CoCuAl2 in P4/mmm, #123, external pressure of 5 GPa by GGA-PBEsol -> density of states N(E) averaged over approximately EF ± 0.2 eV 0.465 states/eV per atom